Computed values

The initial uptake of MoO2Br2 with no inhibitor on amorphous Si3N4 film surface (4.3 NH2/nm² and 4.3 NH/nm²) against amorphous SiO2 film surface (4.1 OH/nm²) (precursor at 10 Pa) was studied in transition-state theory on rev-vdW-DF2//r²SCAN+rVV10 (no better than guessing on published processes) (remark: this method missed its lab check on sticking probabilities; first steps on ideal surfaces, not a film's selectivity; one patch of a glass that a learned potential made; the limits are for a further step that takes 1 s or no time; the slab has a lower form; this approach missed its lab check on selectivity), where its lower-bound log₁₀ uptake-rate ratio, Si3N4/SiO2, at 250 °C equals 3.4, its lower-bound log₁₀ uptake-rate ratio, Si3N4/SiO2, at 400 °C equals 3.7, its lower-bound log₁₀ uptake-rate ratio, Si3N4/SiO2, at 550 °C equals 3.6, its upper limit of the base-10 logarithm of the uptake rate on Si3N4 relative to SiO2 at 250 °C equals 6.5, its upper limit of the base-10 logarithm of the uptake rate on Si3N4 relative to SiO2 at 400 °C equals 6.1 and its upper limit of the base-10 logarithm of the uptake rate on Si3N4 relative to SiO2 at 550 °C equals 5.6.
Within r²SCAN+rVV10, tetragonal (P42/nmc) ZrO2 with Al on 3.12% of the cation sites and Ta on 3.12% of the cation sites (stress-free, one quasi-random Zr30AlTaO64 cell) is found to have a ρ of 6.155 g/cm³ and an ω_eff of the polar phonons of 197 cm^-1.
Within B2GP-PLYP-D3(BJ)//ωB97X-D3(BJ), the gas-phase dissociative electron attachment e⁻ + PtBr2(CO) → PtBr(CO) + Br⁻ (remark: not checked against measurements) is found to have a thermochemical onset at 0 K of -0.99 eV.
Mg interstitial in a-WN (relaxed from the largest voids, mean over sites) was studied in PBEsol on r²SCAN geometries (remark: the same calculation in r2SCAN missed its lab check; a learned potential made the glass; the glass settled further at some sites; other atoms move most in some hops; single hops understate the barrier to diffusion), where its lowest single-hop migration barrier equals 1.70 eV and its E_sol at the TS of the minimum-barrier hop (vs. bulk Mg) equals 0.31 eV.
A Cl atom (in Cl2Sn; bonded to Sn, and to 2 Ni of the surface) of reacted SnCl4 (split into Cl2Sn (on Ni and Si) and 2 × Cl (on Si)) on pristine NiSi(010) in the Pnma setting with b as the smallest lattice parameter (coverage 0.89 per nm²) was studied in PBEsol ΔSCF on r²SCAN+rVV10 geometries (remark: not checked against measurements; the thin slab distorts; the surface is metastable, as it has a lower form; other products may be lower), where its Cl 2p3/2 core-electron binding energy shift (ΔCEBE) relative to Cl bound to Sn in an isolated SnCl4 molecule once the adsorbate-free substrate's work function is added equals -3.21 eV.
H at an interstitial site neighboring C substituting for O in low quartz (O2Si) (charge 0, C1 symmetry, atom: the defect's C, with 1 H and 2 Si as neighbours) was studied in r²SCAN, where its Einstein frequency along the stiffest axis (all other atoms fixed) equals 1018 cm^-1, its single-atom vibrational frequency along the axis of intermediate stiffness with all other atoms frozen equals 974 cm^-1 and its ν̃_E (softest axis, all other atoms fixed) equals 408 cm^-1.
the gas-phase reaction SiH3(NSi2H6) + NH3 → SiH3(NH2) + disilazane (NSi2H6: disilylamido) was studied in transition-state theory on r²SCAN-D4//PBE0-D3(BJ) (remark: not checked against measurements; the barrier from the reactants' complex may be much higher), where its log10(k′/s⁻¹), with k′ the pseudo-first-order rate constant at 100 Pa co-reactant and 200 °C equals -9.7, its log10(k′/s⁻¹), with k′ the pseudo-first-order rate constant at 100 Pa co-reactant and 300 °C equals -7.6 and its log10(k′/s⁻¹), with k′ the pseudo-first-order rate constant at 100 Pa co-reactant and 400 °C equals -6.1.
Within scalar-relativistic ωB97M-V, an isolated neutral Ne–Kr atom pair (lowest electronic state found, head-on collision, by centre-of-mass energy) (remark: the same calculation in r2SCAN missed its lab check on noble gases' repulsion below 80 eV) is found to have an internuclear separation at closest approach for E = 1 eV of 2.204 angstrom, an internuclear separation at closest approach for E = 3 eV of 1.911 angstrom, an internuclear separation at closest approach for E = 10 eV of 1.567 angstrom, an internuclear separation at closest approach for E = 30 eV of 1.218 angstrom, an internuclear separation at closest approach for E = 100 eV of 0.898 angstrom and an internuclear separation at closest approach for E = 300 eV of 0.676 angstrom.
Within r²SCAN + harmonic transition-state theory, migration of the O interstitial in Mo3Si (molybdenum silicide) [Pm-3n] (under 1 bar each of H2O and H2, as if the solution stayed dilute and no compound formed) (remark: not checked against measurements) is found to have a base-10 logarithm of the permeability in atoms per meter per second at 100 °C of -30.4, a base-10 logarithm of the permeability in atoms per meter per second at 400 °C of -7.7 and a base-10 logarithm of the permeability in atoms per meter per second at 800 °C of 2.9.
A Ru atom (bonded to 4 W of the surface) of reacted RuO4 (split into Ru (on W) and 4 × O (on W)) on bare W(110) surface (coverage 0.88 per nm²) was studied in r²SCAN ΔSCF on r²SCAN+rVV10 geometries (remark: not checked against measurements; other products may be lower; less sure for a transition metal in a compound), where its shift in Ru 3d5/2 core ionisation energy (binding energy plus adsorbate-free surface work function) relative to ruthenium attached to 4 O in RuO4 gas equals -11.79 eV, its initial-state Ru 3d5/2 binding energy shift (vs. Ru bound to 4 O in gaseous RuO4, work function of the adsorbate-free surface added) equals -7.56 eV and its final-state (FS) term of the Ru 3d5/2 CLS (ref. Ru bound to 4 O in RuO4 gas, adsorbate-free surface WF added) equals -4.23 eV.
Within ωB97M-V//ωB97X-D3(BJ), gaseous Ru(PF3)4 (name: tetrakis(trifluorophosphine)ruthenium) (remark: not checked against measurements) is found to have an ionization energy without geometry relaxation of 8.51 eV, an adiabatic IE of 7.39 eV, a VEA of 1.84 eV, an adiabatic electron affinity (AEA) of 2.90 eV and an anion vertical detachment energy of 3.89 eV.
The etch step (*Si)GeHCl2 + HCl(g) → *SiH + GeHCl3(g) (HCl breaking the last Ge-Si back bond) on Si(111), with one H on each top Si atom (1.15 nm² cell) was studied in r²SCAN+rVV10, where its μ⊥(TS) − μ⊥(initial surface) per cell, positive toward the vacuum equals -0.25 e Å, its partial atomic charge (Hirshfeld) of the reacting Si in the transition structure equals 0.05 e, its partial atomic charge (Hirshfeld) of the reacting Ge in the transition structure equals 0.34 e, its partial atomic charge (Hirshfeld) of the reacting Cl in the transition structure equals -0.22 e, its partial atomic charge (Hirshfeld) of the reacting H in the transition structure equals -0.03 e and its shift in the out-of-plane dipole per cell relative to the pre-step surface (positive toward vacuum, after reaction and loss of any volatile product) equals 0.31 e Å.
A substitutional Cr atom in Al [Fm-3m] was studied in GGA-PBEsol (remark: this method missed its lab check), where its hydrostatic strain-induced shift in formation energy at ΔV/V = -1.5% equals -69 meV, its hydrostatic strain-induced shift in formation energy at ΔV/V = +1.5% equals 67 meV, its formation energy shift under +2% in-plane biaxial strain on (111) equals 100 meV, its change in defect formation energy at -1% strain under uniaxial stress along [100] equals -11 meV and its change in defect formation energy at +1% strain under uniaxial stress along [100] equals 16 meV.
Within r²SCAN with HSE06 band edges + a polaron self-interaction correction, Na substituting for Al in Al2MgO4 spinel [Fd-3m] is found to have a 0–0 transition energy for electron capture starting from charge state -1 of 4.52 eV, a relaxation energy E_rel (electron capture, initial charge -1) of 1.22 eV, a mean phonon energy ħω for electron capture at q = -1 of 76 meV, a Huang–Rhys factor S (lower bound, electron capture, q = -1) of 16.2, a classical barrier for electron capture by multiphonon emission at a center of charge -1 of 2.23 eV and a PL FWHM (300 K, electron capture, initial charge -1) of 0.75 eV.
antipolar orthorhombic (Pbca) Hf0.5Zr0.5O2 with Lu on 18.8% of the cation sites and compensating vacancies on 4.69% of the O sites (stress-free, one quasi-random Hf13Zr13Lu6O61 cell) was studied in GGA-PBEsol (remark: not checked against measurements; a more distorted form of the stress-free antipolar phase is lower), where its pseudocubic short-axis length equals 5.088 angstrom, its intermediate axis length of the pseudocubic unit cell equals 5.115 angstrom and its maximum pseudocubic lattice parameter equals 5.189 angstrom.
Within optB88-vdW//r²SCAN+rVV10, the reaction O-H* + MoCl5 → O-MoCl4* + HCl at a full inhibitor layer of 3-hexyne (bound by hexyne + H* → C6H11*; 2.7 per nm²), less one molecule per cell, on amorphous TiO2 film surface with an areal OH density of 4.1/nm² (1.46 nm² cell) (remark: not checked against measurements; an unconfirmed saddle; its electronic state is in doubt; one patch of a glass that a learned potential made) is found to have a transition-state level, with the zero of energy at the separated reactants of -0.36 eV, an activation barrier from the adsorbed state of 1.00 eV and a shift of the transition-state energy by the inhibitor, inhibited less uninhibited surface, each at its best site of 0.53 eV.
BaRu2P2 (barium ruthenium phosphide) [I4/mmm] (r2SCAN structure) was studied in LAK + Boltzmann transport with a constant mean free path (remark: the same calculation in r2SCAN missed its lab check), where its effective carrier density derived from the magnitude of the averaged Hall coefficient at 295 K equals 2.84 ×10²² cm⁻³ and its Hall mobility μH at 295 K per nanometer of mean free path equals 0.931 cm2/V·s.
Within r²SCAN with semicore states, an O atom (bonded to 2 In and 2 Zn at 2.01 to 2.37 Å) in amorphous phase of In-Ga-Zn-O with 1:1:2 cation stoichiometry (defect-free, quenched sample 2) (remark: such values missed their lab check; a learned potential made the glass) is found to have an oxygen-17 quadrupolar coupling C_Q of -2.79 MHz.
The mean spectrum of 8 random O atoms in amorphous In-Ga-Zn oxide (In:Ga:Zn = 1:2:1) (defect-free, quenched sample 2, 1 eV broadening, energy scale calibrated to ZnO's measured peak) was studied in r²SCAN with half a core hole (remark: not checked against measurements; a learned potential made the glass), where its O K-edge absorption cross section at the 1st of 2 peaks equals 0.91 Mb and its cross section at the 2nd of 2 maxima in the O K-edge NEXAFS equals 1.01 Mb.
The reaction Si-C + H2O → Si-OH + H-C of one molecule with one Si-C bond in amorphous Si46N32C26H28 (SiCN:H, [H] = 21 at.%) (mean over 3 typical bonds) was studied in rev-vdW-DF2 on r²SCAN+rVV10 geometries (remark: barely checked against measurements; the glass is a bond-switching model; this glass's gap and easiest reactions may be those of defects; probably about 0.2 eV too low, to judge by coupled cluster on molecules; many such bonds gave no path; at some sites it includes the molecule's move from another atom, where it may react more easily), where its barrier height from the molecule's lowest-energy configuration adjacent to the bond equals 1.45 eV.
Within a collision-limit estimate on ωB97M-V//PBE0-D3(BJ), the gas-phase reaction FeCpCl(CO)2 → FeCpCl(CO) + CO (remark: not checked against measurements; unsure, as CCSD(T) disagrees; a ground state's spin is unsure) is found to have a log10 of an upper bound on the high-pressure rate constant in s⁻¹ at 200 °C of 10.4, a log10 of an upper bound on the high-pressure rate constant in s⁻¹ at 300 °C of 11.9 and a log10 of an upper bound on the high-pressure rate constant in s⁻¹ at 400 °C of 12.9.
the gas-phase dissociative electron attachment e⁻ + CF3OCF=CF2 → CF3O + C2F3⁻ (parent molecule: perfluoro(methyl vinyl ether)) was studied in r²SCAN-D4//ωB97X-D3(BJ) (remark: not checked against measurements), where its thermochemical onset at 0 K equals 2.37 eV.
An H atom (of a hydroxyl; nearest O at 0.973 and 2.17 Å; its O has In at 2.17 Å (which has 6 O), In at 2.17 Å (6 O)) at interstitial H (charge +1; as a hydroxyl; nearest metals In at 2.4 Å, In at 2.6 Å, Ga at 2.9 Å, Ga at 3.0 Å and Zn at 3.2 Å) in amorphous InGaZnO4 of low density (5.24 g/cm³) was studied in LAK on r²SCAN geometries (remark: such values missed their lab check, which had only other elements; a learned potential made the glass), where its ²H quadrupole coupling C_Q (eQV_zz/h) equals 0.279 MHz and its quadrupole asymmetry parameter η equals 0.06.
gaseous SiMe2(OEt)2⁺ (doublet, cation of: diethoxydimethylsilane) was studied in ωB97X-D3(BJ), where its Hirshfeld partial charge on silicon equals 0.58 e, its least positive methyl ligand charge (Hirshfeld) equals 0.08 e, its max. Hirshfeld charge on one Me ligand equals 0.28 e, its Hirshfeld charge on each ethoxo ligand equals 0.02 e, its Hirshfeld spin population on the Si atom equals 0.11 and its lowest integrated Hirshfeld spin density on a single CH3 ligand equals 0.09.